HfSnGeSiO8 (C2)
functional: PBE
remark: doubtful: it includes the strain energy of another functional's geometry
energy of mixing from Sn2GeSiO8 and Hf2GeSiO8 in the C2 structure: 12.28 meV/atom